Calculated properties

* vacancy-compensated Ca-doped Pca2₁ Hf0.75Zr0.25O2, Ca on 6.25% of cation sites and vacancies on 3.12% of O sites, mechanically free, single Hf23Zr7Ca2O62 SQS, monodomain, long axis as 1, polarization as 3, sign of P taken from the fluorite reference: GGA-PBEsol (remark: not checked against measurements) 33 component of the piezoelectric strain tensor d -1.8 pm/V, 31 component of the piezoelectric strain tensor d -1.1 pm/V, 32 component of the piezoelectric strain tensor d -2.9 pm/V, 15 component of the piezoelectric strain tensor d -2.1 pm/V, 24 component of the piezoelectric strain tensor d 7.4 pm/V, film piezoelectric modulus d33,f under substrate clamping, along c -3.09 pm/V
* amorphous Ga-Zn oxide (Ga:Zn = 1:2), O atom (bonded to 1 Ga and 2 Zn at 1.82 to 1.93 Å), defect-free, quenched sample 7: r²SCAN (remark: such values missed their lab check; a learned potential made the glass) ¹⁷O NMR quadrupolar coupling parameter C_Q 5.05 MHz, asymmetry η_Q of the quadrupole coupling tensor 0.37
* TaSi2 (P6222), Cl migration by the interstitial mechanism: r²SCAN (remark: not checked against measurements) activation barrier for 3D migration neglecting zero-point vibrational energy 0.88 eV, ZPE-corrected migration barrier for 3D diffusion 0.87 eV
* vacant O site in amorphous In–Ga–Zn oxide (In:Ga:Zn = 2:1:2), structure 1, 161 atoms per cell: DD-PBE0 (remark: a learned potential made the glass; not checked against measurements) (+2/0) charge transition level below the conduction band minimum, between the most stable site of each charge state -0.28 eV
* Rh(cyclo[CCHCHCHCH]) adsorbed on Al/Rh-terminated RhAl(110) precovered with 3.0 Cl per nm², 1.01 nm² surface supercell: optB88-vdW//rev-vdW-DF2 (remark: the same calculation in rev-vdW-DF2 missed its lab check on clean surfaces) formation energy relative to Rh(s), CH4(g) and H2(g) 5.98 eV
* HfZrO4 (Pc, no. 7), aluminum–fluorine complex (Al_Hf–F_O), polar orthorhombic phase, Hf and Zr in alternate (001) planes, charge +1, spin 1/2, on the O site with 2 Hf and 1 Zr at a mean 2.11 Å, about C1 symmetry, nucleus: Hf with 7 O at 2.01 to 2.46 Å, 2.46 Å from the atom with the most spin: DD-PBE0 on HSE06 geometries (remark: a lower, rearranged state exists; the isotropic part lacks core polarization) ¹⁷⁷Hf isotropic hyperfine parameter a_iso -8.45 MHz, ¹⁷⁷Hf dipolar HFC A_dip (A∥ = A_iso + 2A_dip) -0.60 MHz
* InAl7N8 (Cm, no. 8), cerium dopant on an aluminum site, ordered compound, not a random alloy, Wyckoff site 2a, 4 × N at d_avg = 1.91 Å: DD-RSH-CAM (remark: not checked against measurements) most positive stable charge 1 e, lowest charge state that is stable 0.00 e
* amorphous In-Zn oxide (In:Zn = 1:1), O atom (bonded to 1 In and 3 Zn at 1.91 to 2.19 Å), defect-free, quenched sample 7: HSE06 on r²SCAN geometries (remark: such values missed their lab check; a learned potential made the glass) ¹⁷O NMR quadrupolar coupling parameter C_Q -2.77 MHz
* amorphous oxide of In and Zn in the atomic ratio 1:3, Zn atom (with a share of the trapped electrons; neighbours O at 1.96 and 1.98 Å; nearest metal Zn at 2.53 Å; 1.5 Å from the defect) at an O vacancy (charge 0; the missing O was bonded to 4 Zn; nearest metals Zn at 1.2 Å, Zn at 1.5 Å, Zn at 2.6 Å, Zn at 3.0 Å and Zn at 3.0 Å): HSE06 ΔSCF on r²SCAN geometries (remark: not checked against measurements; a learned potential made the glass; it may ionize in a larger cell; includes a lasting rearrangement of the glass) Zn 2p core-level shift (CLS) from the mean Zn binding energy in the pristine film 0.02 eV
* Ga2O3 in the amorphous phase, O atom (bonded to 3 Ga at 1.83 to 1.91 Å), quenched sample no. 8, free of defects: r²SCAN (remark: such values missed their lab check; a learned potential made the glass) ¹⁷O NMR quadrupolar coupling parameter C_Q 5.73 MHz, asymmetry η_Q of the quadrupole coupling tensor 0.12
* hydroxylated monoclinic-phase HfO2(-111) at 2.3 terminal plus 2.3 bridging OH per nm², reaction O-H* + AlBr3 → O-AlBr2* + HBr (first ligand exchange), 1.31 nm² surface cell: RPBE//r²SCAN+rVV10 (remark: not checked against measurements; other bonds change too; that state lies past the path's highest saddle) energy change on reactant adsorption (adsorbed minus separated) -1.45 eV
* a free-standing (100) film of 6 cation layers cut from rutile (P42/mnm) SnO2, 2×1 cell, with 3 HF taken up on each face per 30 Å² cell: r²SCAN+rVV10 (remark: not checked against measurements) tensile (+) or compressive (−) surface stress along the cell's 6.40 Å axis -0.45 N/m, surface stress perpendicular to the 6.40 Å cell edge (tensile positive) 0.21 N/m, absolute off-diagonal component of the surface stress tensor, with one axis along the 6.40 Å cell edge 0.10 N/m
* HfSiO4 (I4_1/amd, no. 141), silicon–vacancy complex (Si_Hf–v_O), charge +2, atom: Si with 6 O at 1.82 to 1.89 Å and 1 Si at 2.66 Å, part of the defect: r²SCAN ground-state partial charge on silicon from Bader analysis 3.23 e, Si Bader charge variation ΔQ with respect to the perfect lattice 0.04 e
* SnSSe (Se-Sn-S from the bottom) on HfSe2 bilayer in AbC CbA stacking, stacking order: bottom → top, anions: uppercase, in-plane lattices: strained to match: r²SCAN+rVV10 (remark: not checked against measurements) E − E(AbC AcB) 75.58 meV per unit cell, interlayer gap Δz between the interfacial atomic planes 3.774 Å, potential step ΔV (upper minus lower vacuum) -247.1 mV
* polar orthorhombic (Pca21) ZrO2 with V on 6.25% of the cation sites and N on 3.12% of the anion sites, stress-free, one quasi-random Zr30V2O62N2 cell: LDA (remark: not checked against measurements) direction-averaged optical permittivity 5.75
* gas-phase reaction Si(CH3)3(OCH3) + SiCl(OSiH3)3 → SiCl(CH3)3 + Si(OCH3)(OSiH3)3, second reactant: a molecular model of a chloride; surface modeled: silica: transition-state theory with Eckart tunneling on PBE0-D3(BJ)//ωB97X-D3(BJ) (remark: not checked against measurements; part of the path wasn't followed, so the barrier may be higher; a lower saddle may exist) log10 k at 100 °C (high-pressure limit, k in cm³ molecule⁻¹ s⁻¹) -31.6, log10 k at 200 °C (high-pressure limit, k in cm³ molecule⁻¹ s⁻¹) -28.5, log10 k at 300 °C (high-pressure limit, k in cm³ molecule⁻¹ s⁻¹) -26.4, log10 k at 400 °C (high-pressure limit, k in cm³ molecule⁻¹ s⁻¹) -24.9
* interfacial Ge in the Ru(0001)/β-Si3N4(0001) coincidence-lattice supercell, 1.58 nm² of interface per solute atom, surface cell ratio 25:3, relative rotation 30°, residual Si3N4 strain 2.6% / 2.6%: r²SCAN (remark: not checked against measurements; an idealized interface, with no sites tried inside the Si3N4; the fracture surfaces are metastable; includes a transfer of charge that parted faces wouldn't have) surface segregation energy, substitutional solute in bulk Ru to the Si3N4 fracture surface, negative if bound -0.22 eV
* ferroelectric orthorhombic (Pca2_1) ZrO2(001) sandwiched between short-circuited Ni-terminated NiSi2(001) electrodes, monodomain ferroelectric 8 cation layers thick, NiSi2 (CaF2 structure) constrained to its in-plane lattice, abrupt interfaces, polarization with respect to Fm-3m fluorite: HSE06 band edges on the r²SCAN+rVV10 line-up (remark: this method missed its lab check; the electrode is strained by up to 5.8%) hole SBH at the interface on the head side of the polarization vector 2.31 eV
* polar orthorhombic (Pca21) Hf0.5Zr0.5O2 with Sr on 3.12% of the cation sites and compensating vacancies on 1.56% of the O sites, (111) film at +1% biaxial strain, one quasi-random Zr16Hf15SrO63 cell, uniform polarization reversal through the tetragonal structure: LDA (remark: the same calculation in r2SCAN+rVV10 missed its lab check; real films switch at far lower fields) theoretical intrinsic coercivity from the steepest slope of the polarization-reversal path, forward 9.3 MV/cm, intrinsic coercive field from max. dE/dP along the path, backward switching 6.8 MV/cm
* amorphous Ta2O5 with 4.7 OH per nm², surface Ta atom (bonded to 5 O, and to Cl of the adsorbate; 1.9 Å below the adsorbate-free surface's top heavy atom) beside reacted SiH2Cl2 (split into ClH2Si (on O) and Cl (on Ta)), coverage 0.79 per nm²: r²SCAN+rVV10 (remark: one small patch, and a learned potential made the glass; the surface is metastable, as it has a lower form; other products may be lower) Ta-O bond length (min) 1.93 Å, longest Ta–O bond length 2.11 Å, Ta–Cl bond length to the adsorbate 2.42 Å
* gaseous NbF5(PMe3), name: pentafluoro(trimethylphosphine)niobium: r²SCAN-D4//ωB97X-D3(BJ) (remark: not checked against measurements) VIE 9.68 eV, adiabatic IE to a weakly bound cationic complex of fragments 8.36 eV, EA_vert 0.50 eV, adiabatic electron affinity E_ea 1.13 eV, VDE of the anion 1.63 eV
* amorphous In-Ga oxide (In:Ga = 3:1), O atom (of a hydroxyl; neighbours In at 2.16 Å (which has 5 O), In at 2.36 Å (7 O), In at 2.47 Å (6 O); H at 0.979 Å; 0.98 Å from the defect) at interstitial H (charge +1; as a hydroxyl; nearest metals In at 2.7 Å, In at 2.7 Å, In at 2.8 Å, In at 2.9 Å and In at 3.0 Å): r²SCAN with half a core hole (remark: such values missed their lab check; a learned potential made the glass; includes a lasting rearrangement of the glass) shift in the O K-edge absorption threshold with respect to the same atom without the defect 1.94 eV, shift in the center of gravity of the O K-edge absorption relative to the same atom without the defect 1.57 eV
* gas-phase dissociative ionization e⁻ + GaMe2(SiMe3) → GaMe(SiMe3) + CH3⁺ + 2 e⁻: CCSD(T)//ωB97X-D3(BJ) (remark: not checked against measurements) minimum energy thermochemically required for the reaction at 0 K 12.95 eV
* one Ti atom on free-standing pristine monolayer 1H-WSe2, at 4% biaxial tension, where it lands, in a periodic sheet of 81 atoms: HSE06+rVV10 on r²SCAN+rVV10 geometries (remark: the spin state depends on the k-mesh) top filled electronic level, measured from the vacuum level on the side where the atom sits -3.94 eV, LUMO level, with the atom-side vacuum level as zero -3.64 eV